Computed values

At the HSE06 on r²SCAN+rVV10 geometries level, an unsupported 6-cation-layer HfO2 (100) slab cleaved from the antipolar Pbca phase (Miller indices referred to a 10.0 × 5.2 × 5.0 Å cell, 2 HCl adsorbed per 26 Å² surface cell on each side) (remark: this method missed its lab check; sensitive to the arrangement of H; the k-mesh can miss a band edge) shows a depth of the bulk valence band maximum below the average of the two surface vacuum levels of 9.66 eV.
At the one-shot HSE06 on r²SCAN+rVV10 orbitals and geometries level, a freestanding Hf0.5Zr0.5O2 membrane with (011) faces and 8 cation layers, derived from the monoclinic P21/c polymorph (clean slab, biaxial strain ε = +1.5%, Hf planes alternating with Zr planes) (remark: not checked against measurements; the k-mesh can miss a band edge) shows an ionization energy (IE) on the side with the higher vacuum energy of 7.01 eV, an ionization energy (IE) on the side with the lower vacuum energy of 6.97 eV, an electron affinity χ on the side with the higher vacuum level of 1.74 eV, an electron affinity Eea of the termination with the lower vacuum energy of 1.71 eV and a calculated band gap Eg (counting any surface states) of 5.27 eV.
According to r²SCAN+rVV10, a free-standing (011) film of 8 cation layers cut from monoclinic (P21/c) ZrO2 (2×1 cell, bare) (remark: not checked against measurements; the k-mesh can miss a band edge) has a two-surface average ionization energy (IE) of 6.31 eV, a χ (mean of both faces) of 2.11 eV and a calculated band gap Eg (counting any surface states) of 4.20 eV.